crystal; case; functional; harmonic ¹⁴N → ¹⁵N isotope shift for the defect N atom [cm⁻¹]; harmonic mode shift Δν on ¹⁵N labelling of one ¹⁴N site 1.34 Å away from the defect N [cm⁻¹]
alpha-GaN; (Ge_Ga + N_i) complex, charge +1, C1 but nearly Cs symmetry, local vibrational mode: the highest of 4, mainly a stretch of N-N; r2SCAN; -21.5; -20.8